PtCu3 [Pm-3m], +1.5% uniaxial strain along [110] | HSE06 | volume: 12.9 Å³ per atom
NbWS4 [R3m, rhombohedral] | rev-vdW-DF2 | computed band gap: 0.00 eV